First-principles data

C1 (CaF2-type) NiSi2 with Cl substituted on Si sites at the Σ11 (113)[1-10] symmetric tilt grain boundary (solute on the roomiest Si site, 0.72 nm² of boundary per solute atom) was studied in r2SCAN meta-GGA (remark: not checked against measurements), where its segregation energy from substitutional solution in the NiSi2 bulk (negative when the solute is bound) equals -1.93 eV.